Calculated properties

Task: estimate the rev-vdW-DF2 result for gaseous WOCl4 (from the crystal with space group I4, 1 formula unit per primitive cell).
Answer: molecular dipole moment 0.76 D and lowest normal-mode frequency (harmonic) 41 cm⁻¹

Q: What does HSE06 on r2SCAN geometries give for an O atom (bonded to 2 In and 1 Ga; 3.81 Å from the defect) at an O vacancy (charge 0; the missing O was bonded to 2 In and 1 Ga; nearest metals In at 1.6 Å, In at 1.8 Å, In at 2.7 Å, Ga at 2.8 Å and Ga at 3.4 Å) in a-InGaZnO (In:Ga:Zn = 2:1:1) (remark: such values missed their lab check; a learned potential made the glass)?
A: The nuclear quadrupole coupling constant C_Q of ¹⁷O is 4.84 MHz.

Q: What does r2SCAN-D4//ωB97X-D3(BJ) give for the gas-phase dissociative ionization e⁻ + InH2(AsH3) → InH(AsH3) + H⁺ + 2 e⁻ (remark: not checked against measurements)?
A: The Eth (thermochemical, 0 K) is 15.27 eV.

Task: estimate the r2SCAN+rVV10 result for a surface O atom (bonded to H and 2 Al, and to Sn of the adsorbate; donating 2 H bonds to O; level with the adsorbate-free surface's top heavy atom) beside intact adsorbed SnF4 on α-Al₂O₃ (0001) (hydroxylated, bridging OH: 15.3 nm⁻²) (coverage 0.73 × 10¹⁴ cm⁻²) (remark: at best metastable, as a reacted form is lower; a bond of the surface opens).
Answer: length of the O–H bond 0.99 Å, min. O-Al bond distance 1.87 Å, longest O-Al bond distance 2.05 Å, d(O–Sn_ads) 2.17 Å and shortest donated H-bond distance d(H···O) 1.92 Å

Task: estimate the CCSD(T)//ωB97X-D3(BJ) result for the gas-phase dissociative ionization e⁻ + InMe(AsH3) → In(AsH3)⁺ + CH3 + 2 e⁻ (remark: not checked against measurements).
Answer: Eth (thermochemical, 0 K) 7.52 eV

Task: estimate the DFT (r2SCAN) result for an O atom (bonded to 2 In and 1 Ga; 3.14 Å from the defect) at interstitial H (charge +1; as a hydroxyl; nearest metals Ga at 2.6 Å, In at 2.6 Å, In at 2.6 Å, In at 3.0 Å and Zn at 3.2 Å) in a-InGaZnO (In:Ga:Zn = 3:1:1) (remark: such values missed their lab check; a learned potential made the glass).
Answer: nuclear quadrupole coupling constant C_Q of ¹⁷O 5.14 MHz and quadrupolar asymmetry parameter ηQ 0.89

Task: estimate the scalar-relativistic r2SCAN result for an isolated neutral Fe–Ba atom pair (pair energy minus the sum of the isolated-atom energies, lowest state found) (remark: not checked against measurements).
Answer: interaction energy at a separation of 0.3 Å 8868.6 eV, interaction energy at a separation of 0.35 Å 5969.0 eV, interaction energy at a separation of 0.4 Å 4182.6 eV, interaction energy at a separation of 0.45 Å 2974.7 eV, interaction energy at a separation of 0.5 Å 2119.8 eV and interaction energy at a separation of 0.6 Å 1142.7 eV

Task: estimate the PBE0-D3(BJ) on r2SCAN+rVV10 geometries result for one Kr atom in a-SiC:H with 42 at.% H (modeled as Si₄₀C₄₄H₆₀) (at one supercell's bottleneck, with a closest Kr–H contact of 2.29 Å and its centre 1.01 Å from the nearest atom of the empty host) (remark: not checked against measurements; the glass is a bond-switching model).
Answer: gas permeation barrier, taken as the maximum insertion energy along the easiest path through the glass with respect to the free gas 2.99 eV and ETS − E_min for diffusion (TS: highest point of the easiest path through the glass, min: lowest-energy site) 2.84 eV

Q: What does r2SCAN on HSE06 geometries give for substitutional Co on the Si site in 4H-CSi (4H polytype, charge -1, spin 2, on the hexagonal site of Si, about Cs symmetry, nucleus: C with 4 Si at 1.87 to 1.89 Å, 4.75 Å from the atom with the most spin, mean of 4 alike) (remark: the ground state is unsure; in a test radical the isotropic part was over 25% off the all-electron value)?
A: The ¹³C isotropic hyperfine parameter a_iso is 2.47 MHz and the anisotropic ¹³C HFC A_aniso (A∥ = A_iso + 2A_aniso) is 0.73 MHz.

Q: What does transition-state theory on optB88-vdW//r2SCAN+rVV10 give for the reaction O-H* + Hf(OtBu)4 → O-Hf(OtBu)3* + tBuOH (Hf(OtBu)4 = tetrakis(tert-butoxo)hafnium) at a full inhibitor layer of butylphosphonic acid (bound by BuPO3H2 + OH* → PC4H10O3* + H2O; 3.4 per nm²) on amorphous SiO2 with 4.1 OH per nm² (1.45 nm² cell, gas at 10 Pa) (remark: not checked against measurements; crowded by its periodic images; from a constrained structure, not a true saddle; one patch of a glass that a learned potential made; other bonds change too; the slab has a lower form; with estimated vibrations)?
A: The log10 of the surface reaction rate constant relative to the adsorbed state, k in s⁻¹, T = 250 °C is -58.1.

Task: estimate the transition-state theory on ωB97M(2)//PBE0-D3(BJ) with Lindemann falloff result for the gas-phase reaction Al(CH3CH(CH2)CH3)2(Me-amd) → Al(CH3CH(CH2)CH3)(Me-amd)(CH3) + CH3CHCH2 (Me-amd: N,N'-dimethylacetamidinate) (remark: the same calculation in ωB97M-V missed its lab check on main-group rates).
Answer: base-10 logarithm of the reaction rate constant in s⁻¹ at 300 °C in N₂ at 100 Pa -7.8

Task: estimate the RPBE//rev-vdW-DF2 result for the reaction CHNH* → CNH* + H* on Si-terminated MnP-type RhSi(011) (axes b < a < c).
Answer: activation barrier relative to the adsorbed reactant 1.24 eV

Task: estimate the rev-vdW-DF2 result for AlH(CH₃)₂Cl* decomposition to AlH(CH₃)Cl* + CH₃* on an Al-terminated γ-TiAl(110) slab (remark: this method missed its lab check; a bond is so stretched that an adsorbate may be little more than its pieces; a lower path, on which other bonds change too, may exist; further bonds break past the saddle).
Answer: activation barrier relative to the adsorbed reactant 0.30 eV

Q: What does DFT (r2SCAN) give for HfO₂ (polar orthorhombic Pca2₁) doped with Zn on 9.38% of the cation sublattice and charge-balanced by vacancies on 4.69% of O sites (zero pressure, one Hf₂₉Zn₃O₆₁ SQS)?
A: The mean static k value at fixed strain is 22.3, the static dielectric constant for E ∥ a (long axis), clamped cell is 19.5, the ε22(0), electronic plus ionic, at fixed strain is 23.6 and the static dielectric tensor component ε33 at fixed strain, with 3 along the polar axis c is 23.9.

Q: What does PBEsol on rescaled r2SCAN geometries give for the Ru-S pair (Ru on Cu's site and S on Cu's site) in Cu in #225 (108 atoms in the defect-free supercell) (remark: not checked against measurements; only an order of magnitude, with no vibrational entropy)?
A: The log₁₀ K_pair at 100 °C (dilute-limit equilibrium ratio of pair concentration to the product of isolated-solute concentrations, all per host atom) is 4.0 and the log₁₀ K_pair at 400 °C (dilute-limit equilibrium ratio of pair concentration to the product of isolated-solute concentrations, all per host atom) is 2.8.

Q: What does hybrid DFT (HSE06) give for SiO₂/Si(110) interface with a nearby oxygen vacancy (z = 0.6 Å into a-SiO₂ (z = 0 at interface 2), bonding neighbors: 2 Si) (remark: one site in one model; one charge is only metastable; not converged with the cell's size; this method missed its lab check)?
A: The E − Ev of Si for the vertical +2 → +1 transition is 0.22 eV, the relaxation energy after the vertical transition from charge +2 to +1 is 0.26 eV and the ΔQ (+2/+1) is 2.4 amu^½ Å.

Task: estimate the B2GP-PLYP-D3(BJ)//ωB97X-D3(BJ) result for the gas-phase electron-impact dissociative ionization e + GaOF → GaF⁺ + O + 2e (remark: not checked against measurements).
Answer: Eth (thermochemical, 0 K) 13.41 eV

Q: What does DFT (r2SCAN) give for epsilon-NTi₂ in #136 (remark: not checked against measurements)?
A: The specific Sharvin conductance, (001) plane is 0.818 ×10¹⁵ S/m², the specific Sharvin conductance, (100) plane is 0.428 ×10¹⁵ S/m², the specific Sharvin conductance, (110) plane is 0.424 ×10¹⁵ S/m², the specific Sharvin conductance, (101) plane is 0.739 ×10¹⁵ S/m², the specific Sharvin conductance, (111) plane is 0.691 ×10¹⁵ S/m² and the ⟨G/A⟩ in the ballistic limit, averaged over all plane normals is 0.582 ×10¹⁵ S/m².

Task: estimate the LAK on r2SCAN geometries result for a Ga atom (neighbours O at 1.85, 1.85, 1.88 and 1.90 Å; nearest metal Ga at 2.95 Å; 4.99 Å from the defect) at an O vacancy (charge +1; the missing O was bonded to 3 Ga; nearest metals Ga at 1.7 Å, Ga at 2.1 Å, Ga at 2.4 Å, Ga at 3.2 Å and Ga at 3.4 Å) in amorphous-phase Ga₂O₃ (remark: not checked against measurements; a learned potential made the glass; the isotropic part lacks core polarization; this form is never the stable one in HSE06).
Answer: A_iso(⁶⁹Ga) 104 MHz, smallest-magnitude principal value of the ⁶⁹Ga hyperfine tensor 101 MHz, intermediate-magnitude principal value of the ⁶⁹Ga hyperfine tensor 101 MHz and largest-magnitude principal component of the gallium-69 hyperfine interaction 110 MHz

Task: estimate the DD-RSH-CAM result for substitutional As on the Zr site in O₂Zr in #137 (remark: this method missed its lab check).
Answer: (+/-) thermodynamic transition level above the valence band edge 4.06 eV and (+/-) thermodynamic transition level below the conduction band edge 2.61 eV

Task: estimate the r2SCAN+rVV10 result for Sc- and Nb-codoped o-HfO₂ (Pca2₁), Sc at 12.5% and Nb at 12.5% of the cation sublattice (no applied stress, one quasirandom Hf₂₄Sc₄Nb₄O₆₄ supercell, single-domain homogeneous reversal, Pbcm-mediated, O crossing from one side of the cation planes to the other) (remark: this method missed its lab check; real films switch at far lower fields).
Answer: Ec (intrinsic, max. path slope, forward) 17.4 MV/cm and intrinsic coercive field from the maximum slope of the switching path, backward 16.8 MV/cm

Q: What does rev-vdW-DF2 give for the Langmuir–Hinshelwood step WO₂Cl₂* + SiH₃* → WO₂Cl* + SiH₃Cl* on W(110) (remark: this method missed its lab check; a pose with a barely broken bond is lower)?
A: The activation energy relative to the separately adsorbed reactants is 1.12 eV.

Task: estimate the DFT (r2SCAN) result for an H on metal at an O vacancy holding two H (charge 0) in amorphous InGaZnO4 (cooled at 3 K/ps) (remark: such values missed their lab check, which had only other elements; a learned potential made the glass; some sites include a lasting rearrangement of the glass).
Answer: avg. absolute ²H QCC (C_Q, 14 sites) 0.062 MHz, ²H quadrupole coupling e²qQ/h (C_Q), smallest magnitude among 14 sites 0.040 MHz, max. absolute ²H QCC (C_Q, 14 sites) 0.085 MHz and 1σ dispersion in the magnitude of C_Q (e²qQ/h) for ²H over 14 sites 0.013 MHz

Q: What does LC-ωPBE-D3(BJ)/SMD//B3LYP-D4 give for the aqueous cleavage of the Ge-Ge bond of Ge(GeH3)2(OH)-GeH3 (a cluster model of germanium) by HF (3 further explicit waters, etchant at 1 mol/L, direct path with no adduct) (remark: this method missed its lab check; in ωB97M-V/SMD it lies below a neighboring minimum, so is no barrier from that side)?
A: The ΔG of TS2 vs. separated reactants (H transfer, 25 °C) is 139.3 kJ mol⁻¹.